Calculations on the initial uptake of bis(cyclopentadienyl)cobalt after the inhibitor (dimethylamino)trimethylsilane (100 Pa; a layer with a one-molecule gap in each cell wherever it stays) on clean Cu(111) compared with amorphous SiO$_{2}$ with an OH density of 4.1 nm⁻² (at 10 Pa precursor) with transition-state theory on r2SCAN+rVV10 (no better than guessing on published processes) (remark: this method missed its lab check on sticking probabilities; first steps on ideal surfaces, not a film's selectivity; one patch of a glass that a learned potential made; the slab has a lower form; this approach missed its lab check on selectivity; uptake on Cu(111) may be too high; uptake on SiO2 may be too high) yield a log10 of the Cu(111)/SiO$_{2}$ uptake rate ratio at 150 °C of 11.8 and a log10 of the Cu(111)/SiO$_{2}$ uptake rate ratio at 250 °C of 9.5.